DFT results

Q: What does r2SCAN+SOC give for the (100) surface of Nb3N [Pnma] (8.2 Å film)?
A: The average DOS within approximately ±0.2 eV of the Fermi level is 0.570 states/eV per atom.

Task: estimate the LDA result for a (100) slab of AlGa2In2As5 [No. 119] (t_film = 8.2 Å).
Answer: ionisation energy 5.11 eV